First-principles data

Compound; Space group; Method; σ_abs/V for a small spherical nanoparticle in water at λ = 400–700 nm [μm²/μm³]; σ_abs/V for a small spherical nanoparticle in water at λ = 700–1350 nm [μm²/μm³]
TaRuRhPd; Pmmm; r2SCAN; 7.3; 3.4
Ca2CuGa2; C2/m; r2SCAN; 25; 6.4